First-principles data

We ran r2SCAN on the (001) surface of Ti3Rh2Au2 in I4/mmm and found that its work function is 4.15 eV.
We ran r2SCAN on a (10-13) slab of C1 Ge1 Mo2 in P6₃/mmc, no. 194 and found that its work function is 4.60 eV.
We ran r2SCAN on a (0001) slab of Os3 Sc2 W1 in P-3m1, no. 164 and found that its work function is 3.34 eV.
We ran r2SCAN on the (001) surface of CaNi2As2 in I4/mmm (no spin) and found that its work function is 2.51 eV.
We ran r2SCAN on a (10-18) slab of Mo5 N3 in P6₃/mmc, no. 194 and found that its work function is 4.18 eV.
We ran r2SCAN on a (0001) slab of Pd2 Ru5 in R-3m, no. 166 and found that its work function is 5.00 eV.
When a (010) slab of N1 O2 Ta1 Ti2 in Amm2, no. 38 is calculated with PBEsol, the work function is 3.93 eV.
When a (11-21) slab of Li1 S6 Ta2 in P-31m, no. 162 is calculated with r²SCAN+D4, the work function is 4.40 eV.